Formula  Case  Functional  Remark  Common logarithm of the fraction of sites occupied by the intact molecule at equilibrium at 400 °C, disregarding reactions
a-SiO2 with a surface OH coverage of 4.1 per nm²  MoOCl4 adsorbed on a full inhibitor layer of acetic acid (bound by AcOH + OH* → C2H3O2* + H2O; 3.4 per nm²), 1.45 nm² surface unit cell, gas-phase pressure of 10 Pa  transition-state theory on rev-vdW-DF2//r2SCAN+rVV10  not checked against measurements; one patch of a glass that a learned potential made; the slab has a lower form; with estimated vibrations  -7.3